elementary step *CO2 → *CO + *O on tetragonal-phase MoSi2(110) with mixed Mo/Si termination by RPBE//rev-vdW-DF2 (remark: not checked against measurements) => reaction energy (each species adsorbed separately) -1.52 eV
alpha-quartz SiO2 (P3221), C on Si's site next to F on O's site, charge -1, atom: F with 1 Si at 1.66 Å, part of the defect by HSE06 ΔSCF on r2SCAN geometries (remark: such values missed their lab check, which had only other elements) => core-level F 1s binding-energy shift (relative to F on O's site at charge +1) -6.44 eV
SnO2 (P42/mnm) with Ta on 6.25% of the Sn sites (1.7×10²¹ cm⁻³), periodic array of neutral dopants, at the undoped r2SCAN lattice, no spin-orbit coupling by TASK on r2SCAN geometries (remark: not checked against measurements; dopant states pin the Fermi level, so the carrier count is an estimate) => mean energy of the second-lowest Ta d level in the conduction band (above the valence band edge) 4.18 eV, bottom of the second-lowest Ta d level in the conduction band (above the valence band edge) 4.08 eV, top of the second-lowest Ta d level in the conduction band (above the valence band edge) 4.23 eV, filling of the second-lowest Ta d level in the conduction band 2 %, share on Ta of the second-lowest Ta d level in the conduction band 65 %
amorphous In-Ga-Zn oxide (In:Ga:Zn = 1:2:1), Ga atom (bonded to 5 O; to 4 O without the defect; 2.43 Å from the defect) at interstitial H (charge -1; as a hydroxyl; nearest metals Ga at 2.4 Å, In at 2.5 Å, Ga at 3.0 Å, In at 3.3 Å and Ga at 3.3 Å) by LAK on r2SCAN geometries (remark: such values missed their lab check; a learned potential made the glass; metals trap two of the electrons, and in HSE06 such forms are almost never as stable as charge +1; includes a lasting rearrangement of the glass) => quadrupole coupling C_Q of ⁷¹Ga -9.3 MHz
a-In-Zn-O (cation ratio In:Zn = 1:1), O atom (bonded to 2 In and 2 Zn; 3.02 Å from the defect) at an O vacancy holding one H (charge +1; as H on metal; the missing O was bonded to 3 In and 1 Zn; nearest metals In at 2.0 Å, In at 2.3 Å, In at 2.5 Å, Zn at 2.6 Å and Zn at 2.6 Å) by LAK on r2SCAN geometries (remark: such values missed their lab check; a learned potential made the glass) => quadrupole coupling C_Q of ¹⁷O -2.04 MHz
amorphous In-Ga-Zn oxide (In:Ga:Zn = 3:1:2), O atom (bonded to 3 In and 1 Zn; 3.09 Å from the defect) at interstitial H (charge -1; as H on metal; nearest metals Zn at 1.6 Å, Zn at 1.7 Å, Ga at 3.1 Å, In at 3.3 Å and In at 3.3 Å) by r²SCAN (remark: not checked against measurements; a learned potential made the glass; usually not the lowest form at this charge; without the cell's charged background, about 0.2 eV higher per unit of positive charge; with the core hole its sign may differ) => initial-state O 1s binding-energy shift (relative to its element's mean in the defect-free film) -0.42 eV, initial-state O 1s binding-energy shift (relative to the same atom without the defect) 0.12 eV
clean (11-20) surface of GaN, reaction H2O(g) → OH* + H* (dissociative adsorption; OH goes to the Ga atom and H to the N atom) at two bonded surface atoms (bare Ga and bare N), 1.14 nm² cell by transition-state theory on r2SCAN+rVV10 (remark: this method missed its lab check on barriers) => log10 of the rate of crossing the barrier in s⁻¹ (from the gas at 1 Torr, per free site, 700 °C) 4.9, log10 of the rate of crossing the barrier in s⁻¹ (from the gas at 1 Torr, per free site, 900 °C) 4.5, log10 of the rate of crossing the barrier in s⁻¹ (from the gas at 1 Torr, per free site, 1100 °C) 4.3, log10 of the rate constant of crossing the barrier in s⁻¹ (from the adsorbed state, 700 °C) 8.2, log10 of the rate constant of crossing the barrier in s⁻¹ (from the adsorbed state, 900 °C) 9.1, log10 of the rate constant of crossing the barrier in s⁻¹ (from the adsorbed state, 1100 °C) 9.8
amorphous In-Ga-Zn-O (In:Ga:Zn = 2:2:1), In atom (bonded to 6 O at 2.06 to 2.45 Å) (the lower in coupling of 2 such), defect-free, quenched sample 6 by r2SCAN with semicore states (remark: such values missed their lab check, which had only other elements; a learned potential made the glass) => quadrupole coupling C_Q of ¹¹⁵In -208 MHz